CCSD(T) with measured sublimation enthalpies run on reaction Ru(CH2CHCHCH2)(PhEt)(g) + 24 N2O(g) → Ru(s) + 12 CO2(g) + 8 H2(g) + 24 N2(g), PhEt: ethylbenzene finished: reaction enthalpy at 298 K = -72.18 eV
CCSD(T) with measured sublimation enthalpies run on reaction Ir(EtCp)(CO)2(g) → Ir(s) + 19/20 cyclo[C(CHCH3)CHCHCHCH](g) + 2 CO(g) + 7/20 CH4(g) finished: reaction enthalpy at 298 K = 1.72 eV
ωB97M-V with measured sublimation enthalpies run on reaction MoHCp(CO)3(g) + 5 HCOOH(g) → Mo(s) + 13 CO(g) + 8 H2(g) (remark: this method missed its lab check) finished: reaction enthalpy at 298 K = 8.29 eV
CCSD(T) with measured sublimation enthalpies run on the reaction Rh(acac)(CO)2(g) + 3 NH3(g) → Rh(s) + 3 HCN(g) + 4 CO(g) + 13/2 H2(g), acac: acetylacetonate finished: reaction enthalpy at 298 K = 7.53 eV
CCSD(T) with measured sublimation enthalpies and rev-vdW-DF2's formation energy of the solid run on reaction MoOCl4(g) + 2 SiCl4(g) + 7 H2(g) → MoSi2(s) + 12 HCl(g) + H2O(g) finished: reaction enthalpy at 298 K = 3.39 eV
ωB97M(2) with measured sublimation enthalpies and rev-vdW-DF2's formation energy of the solid run on reaction Ni(CO)4(g) + SiH3N(CH3)2(g) → NiSi(s) + CH3NCH2(g) + 4 CO(g) + 2 H2(g) (remark: the same calculation in ωB97M-V missed its lab check) finished: reaction enthalpy at 298 K = 4.23 eV
ωB97M(2) with measured sublimation enthalpies and rev-vdW-DF2's formation energy of the solid run on reaction 1/2 [RhCl(PF3)2]2(g) + 3/2 Al(C2H5)3(g) → RhAl(s) + 1/2 Al(C2H5)Cl2(g) + 2 PF3(g) + 2 C2H4(g) + 2 C2H6(g) (remark: the same calculation in ωB97M-V missed its lab check) finished: reaction enthalpy at 298 K = -1.86 eV
ωB97M(2) with measured sublimation enthalpies and rev-vdW-DF2's formation energy of the solid run on reaction NiCp(NO)(g) + 2/3 Si3H8(g) → NiSi2(s) + 1/3 CpH(g) + 2/3 C2H2(g) + HCN(g) + CO(g) + 3 H2(g) (remark: the same calculation in ωB97M-V missed its lab check) finished: reaction enthalpy at 298 K = -0.38 eV